Simulation summary

## KPt3(CN)7 in Ama2
hybrid DFT (HSE06) results
calculated energy gap including spin-orbit interaction: 2.14 eV